| Formula | System | Functional | Remark | Result |
|---|---|---|---|---|
| a single Hf adatom at an A step (with a square microfacet) of Pt(111) | - | transition-state theory on RPBE with PBEsol's prefactor | the same calculation in r2SCAN+rVV10 missed its lab check on barriers; the adatom is metastable, as it's lower once it enters or rearranges the surface; the prefactor is assumed, and may be tenfold off; only a scale, as the barrier is under 3 kT | rate constant k(25 °C) per path for descent of the step by the exchange mechanism 7.3e+11 s⁻¹; rate constant k(100 °C) per path for descent of the step by the exchange mechanism 9.2e+11 s⁻¹; rate constant k(250 °C) per path for descent of the step by the exchange mechanism 1.2e+12 s⁻¹; rate constant k(400 °C) per path for descent of the step by the exchange mechanism 1.4e+12 s⁻¹ |
| Si-N bond-breaking reaction in wet etching of silicon nitride (modeled as a Si(OH)F2-NHSiH3 cluster) by aqueous HF2⁻ with NH4⁺ | 3 additional explicit water molecules, 1 M preassociated etchant, alternative associative pathway, not the lowest path found | LC-ωPBE-D3(BJ)/SMD//B3LYP-D4 | this method missed its lab check; ωB97M-V's Si-N barriers are far below those from measured etch rates | overall free-energy barrier ΔG‡ (25 °C, largest climb from the reactants or any earlier minimum) 33.9 kJ/mol |
| O-decorated N vacancy close to the interface of Si3N4 on Si(001) | depth in a-Si3N4 = 2.1 Å, relative to interface 1 | HISS | one site in one model; one charge is only metastable; includes a wider rearrangement of the stack; the defect moves or rebonds away from this site; the same calculation in HSE06 missed its lab check | thermodynamic transition level ε(0/-1) relative to the Si valence band maximum -0.34 eV |
| vapor-phase conversion of NiCl2 and GeH3 into NiCl and GeH3Cl by an abstraction mechanism | - | transition-state theory with Eckart tunneling on PW6B95-D3(BJ)//ωB97X-D3(BJ) | not checked against measurements; in ωB97M-V at 300 °C it's limited by collisions, so only an upper bound; overstated, as the saddle lies below the reactants | log₁₀ of the rate coefficient in cm³ molecule⁻¹ s⁻¹ at 100 °C in the high-pressure limit -9.5; log₁₀ of the rate coefficient in cm³ molecule⁻¹ s⁻¹ at 200 °C in the high-pressure limit -9.4; log₁₀ of the rate coefficient in cm³ molecule⁻¹ s⁻¹ at 300 °C in the high-pressure limit -9.4; log₁₀ of the rate coefficient in cm³ molecule⁻¹ s⁻¹ at 400 °C in the high-pressure limit -9.4 |
| subsurface nitrogen occupying an interstitial position in Si-terminated NbSi2(10-12) | most favorable subsurface site in the top 2.15 Å for the most weakly adsorbed atom at a coverage of 4.9 N atoms per nm² (5 per supercell), the rest left on the surface | r²SCAN+rVV10 on rescaled rev-vdW-DF2 geometries | the same calculation in rev-vdW-DF2 missed its lab check on pure metals | energy relative to the adsorbed state N* 0.64 eV |
| cassiterite (tin dioxide) | Bi incorporated on the Sn sublattice (BiSn), charge 0, spin 1/2, about D2h symmetry, nucleus: Sn with 6 O at 2.04 to 2.08 Å, 3.78 Å from the atom with the most spin, mean of 4 alike | PBEsol on HSE06 geometries | the isotropic part lacks core polarization | ¹¹⁹Sn isotropic hyperfine parameter -285 MHz; anisotropic ¹¹⁹Sn hyperfine coupling constant b (A∥ = a + 2b) -2.83 MHz |
| monoclinic hafnium oxide | N–Ta complex (NO–TaHf), charge +1, spin 1/2, on the O site with 3 Hf at a mean 2.08 Å, about C1 symmetry, nucleus: Hf with 6 O at 2.05 to 2.24 Å and 1 N at 2.16 Å, 2.16 Å from the atom with the most spin | r²SCAN on HSE06 geometries | hardly checked against measurements for such a metal; this charge is never the stable one; the isotropic part lacks core polarization | isotropic hyperfine coupling constant of ¹⁷⁷Hf -22.0 MHz; dipolar ¹⁷⁷Hf hyperfine coupling constant T (A∥ = a_iso + 2T) 1.19 MHz |
| amorphous Ga-Zn oxide (Ga:Zn = 1:5) | O atom (bonded to 4 Zn; 3.60 Å from the defect) at an O vacancy holding one H (charge -1; as H on metal; the missing O was bonded to 1 Ga and 2 Zn; nearest metals Ga at 1.5 Å, Zn at 1.5 Å, Zn at 1.9 Å, Zn at 3.1 Å and Zn at 3.2 Å) | LAK on r²SCAN geometries | such values missed their lab check; a learned potential made the glass; it may ionize in a larger cell; metals trap two of the electrons, and in HSE06 such forms are almost never as stable as charge +1; the sign means little, as η is near 1 | oxygen-17 quadrupolar coupling C_Q 2.46 MHz |
| the gas-phase protolysis SiCl(CH3)3 + CH3CH2OH → SiCl(CH3)2(OCH2CH3) + CH4 | - | ωB97M-V//ωB97X-D3(BJ) | this method missed its lab check on activation energies | ΔH‡(298 K) relative to separated reactants on the singlet surface 152.8 kJ/mol |
| HEtCp molecule adsorbed on the (100) surface of rhodium | EtCpH: 1-ethylcyclopentadiene | RPBE//rev-vdW-DF2 | the same calculation in rev-vdW-DF2 missed its lab check on binding energies | adsorption free energy in the harmonic approximation at 200 °C and 10 Pa 0.60 eV; adsorption free energy in the harmonic approximation at 300 °C and 10 Pa 0.89 eV; adsorption free energy in the harmonic approximation at 400 °C and 10 Pa 1.18 eV |
| intergranular diffusion of aluminum along the Σ3(112)[1-10] symmetrical tilt boundary of bcc molybdenum | - | RPBE | the same calculation in r2SCAN missed its lab check | vacancy-mediated migration barrier of substitutional Al on Mo sites along [1-10], as an Al–vacancy pair 1.36 eV; vacancy-mediated migration barrier of substitutional Al on Mo sites along [11-1], as an Al–vacancy pair 1.14 eV |
| single Ti atom on freestanding pristine monolayer 1H-MoSe2 | - | r²SCAN+rVV10 | not checked against measurements; the saddle is unconfirmed; the highest hop lies on one face, not in the crossing; assumes that the spin changes freely; a lower state that displaces an atom of the sheet isn't counted | energy barrier for passing through the monolayer from its lowest-energy site 1.05 eV |
| gas-phase abstraction Pt(MeCp)(CH3)3 + O → Pt(MeCp)(CH2)(CH3)2 + OH | - | transition-state theory with Eckart tunneling on PW6B95-D3(BJ)//ωB97X-D3(BJ) | not checked against measurements | log₁₀ of the rate coefficient in cm³ molecule⁻¹ s⁻¹ at 100 °C in the high-pressure limit -10.9; log₁₀ of the rate coefficient in cm³ molecule⁻¹ s⁻¹ at 200 °C in the high-pressure limit -11.2; log₁₀ of the rate coefficient in cm³ molecule⁻¹ s⁻¹ at 300 °C in the high-pressure limit -11.3; log₁₀ of the rate coefficient in cm³ molecule⁻¹ s⁻¹ at 400 °C in the high-pressure limit -11.4 |
| COS/Si(111):H, with each top-layer Si bonded to a single H | non-dissociative adsorption, θ = 0.87 nm⁻² | r²SCAN+rVV10 | - | minimum nonbonded S(ads)···H(surf) distance 3.12 Å; largest-magnitude change in C-O bond length on adsorption (signed) 0.000 Å; largest-magnitude change in S-C bond length on adsorption (signed) 0.000 Å |
| one Sn atom on free-standing monolayer 1H-WSe2 with two neighbouring empty Se columns | at its deepest site | r²SCAN+rVV10 | - | distance of the atom from the monolayer mid-plane 2.32 Å; atoms-in-molecules (AIM) charge on Sn 0.43 e; atomic moment of tin by Hirshfeld analysis 0.00 μ_B; net spin moment 0.0 μ_B; nearest-neighbour Sn–W distance 2.83 Å |
| gas-phase ion-pair formation e⁻ + HfH(NMe2)2 → Hf(NMe2)2⁺ + H⁻ + e⁻ | - | CCSD(T)//ωB97X-D3(BJ) | not checked against measurements | 0 K thermochemical limit for the reaction 8.05 eV |
| one adsorbed Mn atom on an Ag(110) substrate | - | RPBE | the same calculation in r2SCAN+rVV10 missed its lab check on metal adatoms | energy change on adsorbing an isolated atom on the surface (negative if bound) -1.929 eV |
| N2H4 on the DMBD-covered Ru(10-15) surface (1.2 DMBD nm⁻²) | 1.69 nm² cell, dmbd: 2,3-dimethylbutadiene | rev-vdW-DF2 | - | d_min(N–Ru), adsorbate N to surface Ru 2.19 Å; longest N-H bond length in the adsorbate 1.05 Å; adsorbate N–N bond length 1.46 Å |
| GaAs (F-43m) with Ca on 3.12% of the Ga sites (6.9×10²⁰ cm⁻³) | periodic array of neutral dopants, at the undoped r2SCAN lattice, no spin-orbit coupling | HSE06 on r²SCAN geometries | not checked against measurements | folding-corrected band slope dE/dk at the Fermi surface relative to the undoped band's 0.77; retained spectral weight (unfolded band, Fermi surface) 73 %; Ca band character at EF 3.4 %; host band weight on the substitution site before doping (at the Fermi surface) 0.9 % |
| Mg at the Σ9 (114)[1-10] symmetric tilt grain boundary in fcc Ir | substituting for Ir, 0.8 solute atoms per nm² | PBEsol + Landauer transport | the same calculation in r2SCAN missed its lab check on pure metals' clean boundaries; a lower structure may exist; may not be converged | solute-induced increase in specific grain boundary resistance 0.035 fΩ m²; resistance–area product (RA) 0.578 fΩ m²; average electron reflection coefficient 54.4 %; Landauer G/A 0.9404 ×10¹⁵ S/m² |
| Nb(110) + 4.3 I/nm² (adsorbed on the bare surface) | reaction I(g) → I(surface), surface unit cell of 0.92 nm² | RPBE//r²SCAN+rVV10 | r2SCAN+rVV10 missed its lab check | mean reaction energy between zero coverage and this coverage -3.34 eV |
| reaction Ti(CH3)2Cp2* → Ti(CH3)2(Cp)* + (Cp)* on Si-terminated C54-TiSi2(111) precovered with 8.8 Cl per nm² | 1.82 nm² surface supercell | RPBE//rev-vdW-DF2 | the surface itself rearranges; the layer rearranges into a lower form than its reference; the barrier may be far too high, as the path may not begin at the reactant's lowest pose; counts from the reactant's rearranged layer; the top may be too high, as its layer is in a higher form than the reactant's; may include a further rebuilding of the surface; a lower path may have been missed; only an estimate, as no saddle converged; the reactant is unbound in this method, so this means little | ETS − EIS, with the adsorbed reactant as initial state 2.43 eV |
| gas-phase ligand exchange Al(CH3)2Cl + Si(CH3)3(N(CH3)2) → Al(N(CH3)2)(CH3)2 + SiCl(CH3)3 | - | ωB97X-D3(BJ) | - | new Al–N bond length in the first product 1.78 Å; Mayer bond order between the newly bonded Al and N atoms in the first product 1.14; partial atomic charge (Hirshfeld) on Al in product 1 0.57 e; Si-Cl distance (new bond, second product) 2.08 Å; Mayer bond order (MBO) of the newly formed Si–Cl bond in the second product 1.09; Hirshfeld partial charge q(Si) in the second product 0.39 e |
| a Si dangling bond (backed by two Si and one O) near the interface of HfSiO4 on Si(001) | 0.7 Å into the Si from interface 1, the upper (001) face of Si against HfSiO4, total charge 0, reaction: Si• + H2O → Si-OH + H | HSE06 | one path at one site in one model; the start was held apart, and is no minimum; the released atom ends up bonded, not free; more than one step, with one saddle converged; the path dips below its start; not checked against measurements | ΔE‡ (forward) 0.28 eV |